Calculations on NbTaAsP (space group Pmm2, no. 25) (uniaxial [010] strain of -0.8%) with PBEsol yield an atomic volume of 16.3 A^3/atom.